Computed values

Calculations on gaseous CoF2(OH) (name: difluoro(hydroxo)cobalt) with ωB97X-D3(BJ) yield a zero-point energy of 0.461 eV, a lowest harmonic wavenumber of 139 cm-1 and a highest harmonic wavenumber of 3879 cm-1.
Calculations on a Ga atom (neighbours O at 1.85, 1.88 and 1.88 Å; H at 1.55 Å; nearest metal Zn at 3.09 Å; 1.55 Å from the defect) at an O vacancy holding one H (charge -1; as H on metal; the missing O was bonded to 1 Ga and 2 Zn; nearest metals Ga at 1.6 Å, Zn at 2.4 Å, Zn at 2.8 Å, Zn at 3.3 Å and Ga at 3.3 Å) in amorphous InGaZnO4 of low density (5.53 g/cm³) with LAK ΔSCF on r²SCAN geometries (remark: not checked against measurements; a learned potential made the glass; metals trap two of the electrons, and in HSE06 such forms are almost never as stable as charge +1; without the cell's charged background, about 0.2 eV higher per unit of positive charge) yield a core-level Ga 2p binding-energy shift (relative to its element's mean in the defect-free film) of 0.16 eV.
Calculations on WOCl4 on the Si(100)-(2×1):H surface, one H on every dimer atom (molecular adsorbate, areal density 0.85 nm⁻²) with rev-vdW-DF2//r²SCAN+rVV10 (remark: not checked against measurements; the gap nearly closes, so it's sensitive to the cell and method) yield an adsorption energy (negative if bound) of -0.65 eV.
Calculations on Y-substituted wurtzite Al0.67Sc0.33N (12.5% cation-site substitution) (zero stress, one Al26Sc16Y6N48 special quasirandom structure (SQS)) with r2SCAN meta-GGA (remark: the same calculation in r2SCAN+rVV10 missed its lab check) yield an optical permittivity perpendicular to c of 5.28 and an optical permittivity along c of 5.49.